Calculated properties

We ran PBEsol ΔSCF on r²SCAN+rVV10 geometries on a surface Rh atom (bonded to 9 Rh, and to S of the adsorbate; 0.1 Å above the adsorbate-free surface's top heavy atom; one of 2 alike) beside intact adsorbed EtSH on bare Rh(111) (coverage 1.01 per nm²) (remark: its lab check passed, but had no case like this; at best metastable, as a reacted form is lower) and found that its core-level Rh 3d5/2 binding energy (from the Fermi level, calibrated to one measured line) is 307.07 eV and its core-level Rh 3d5/2 binding-energy shift (relative to the substrate's own line) is -0.15 eV.